DLPNO-CCSD(T)/CBS//B3LYP-D4 plus ωB97M-V/SMD solvation predicts that the aqueous reaction of H3PO4 with SiF3–N(SiH3)2 (a molecular model of silicon nitride) to cleave the Si–N linkage (explicit solvation by 3 further H2O, 1 mol dm⁻³ etchant, by an associative mechanism) (remark: this method missed its lab check) has a ΔG_PC relative to isolated reactants (T = 25 °C) of -1.8 kJ mol⁻¹.
r2SCAN-D4/SMD//B3LYP-D4 predicts that the aqueous cleavage of the Si-Si bond of SiH2-SiH2 in the ring SiH2(SiH2)3 (a cluster model of amorphous silicon) by HF (3 further explicit waters, etchant at 1 mol/L, associative path) (remark: this method missed its lab check) has a ΔG_PC relative to isolated reactants (T = 25 °C) of -84.0 kJ mol⁻¹.
LC-ωPBE-D3(BJ)/SMD//B3LYP-D4 gives Ga–As bond cleavage in Ga(OH)2(H2O)-AsH2 (a cluster model of GaAs) by HF in aqueous solution (3 additional explicit H₂O, etchant at 1 mol L⁻¹, path starting with binding of the new group at the metal center) (remark: this method missed its lab check; includes the metal's uptake of water; the metal may hold too few waters) a ΔG_PC relative to isolated reactants (T = 25 °C) of -15.2 kJ mol⁻¹.
DLPNO-CCSD(T)/CBS//B3LYP-D4 plus ωB97M-V/SMD solvation predicts that the aqueous cleavage of the Si-O bond of Si(OSiH3)(OH)2-OSiH3 (a cluster model of SiO2) by acid hydrolysis with H3O⁺ (3 further explicit waters, etchant at 1 mol/L, associative path) (remark: this method missed its lab check; probably too high, as the hydronium must stay beside the bond) has a ΔG_PC relative to isolated reactants (T = 25 °C) of 58.0 kJ mol⁻¹.
ωB97M-V/C-PCM//B3LYP-D4 predicts that the aqueous cleavage of the Ge-O bond of GeCl(OH)2-OGeH3 (a cluster model of GeO2) by H2O2 (keeping its O-O bond) (3 further explicit waters, etchant at 1 mol/L, associative path) (remark: this method missed its lab check) has a ΔG_PC relative to isolated reactants (T = 25 °C) of 42.1 kJ mol⁻¹.
r2SCAN-D4/SMD//B3LYP-D4 gives Si–N bond cleavage in Si(OSiH3)(NH2)2-NHSiH3 (silicon oxynitride cluster model) by H2O in aqueous solution (associative reaction in pure water with 3 more waters included explicitly) (remark: this method missed its lab check) a ΔG_PC relative to isolated reactants (T = 25 °C) of -44.9 kJ mol⁻¹.
PBE0-D3(BJ)/SMD//B3LYP-D4 predicts that the aqueous reaction of water with the SiO2 model cluster Si(OH)2F-OSi(OH)3 that breaks the Si–O bond (associative reaction in pure water with 3 more waters included explicitly) (remark: this method missed its lab check) has a ΔG_PC relative to isolated reactants (T = 25 °C) of 10.4 kJ mol⁻¹.
DLPNO-CCSD(T)/CBS//B3LYP-D4 plus ωB97M-V/SMD solvation gives the cleavage of the Si–Ge bond by aqueous HF2⁻ in the SiH2F-GeH3 cluster model of SiGe (explicit solvation by 3 further H2O, 1 mol dm⁻³ etchant, by an associative mechanism) (remark: this method missed its lab check) a ΔG_PC relative to isolated reactants (T = 25 °C) of -105.9 kJ mol⁻¹.